{"compound": "YRuZnH6", "space_group": "F-43m", "method": "DFT (r2SCAN)", "H s-projected DOS at the Fermi energy [per eV per atom of any kind]": 0.097}